1. baddeleyite-type HfO2, titanium–hydrogen defect pair (Ti_{Hf}–H_{i}), μ_tot(q = 0) = 1 μB, μ_tot(q = -1) = 0 μB, q = 0 in a metastable atomic configuration: HSE (remark: one charge is never the lowest (negative U); a lower electronic state was found; one vibration describes it poorly; such barriers missed their lab check, and real ones can be far lower) classical electron trapping barrier from configuration-coordinate potential energy curves, defect charge 0 before capture 0.86 eV, Marcus barrier for electron capture in charge state 0 0.18 eV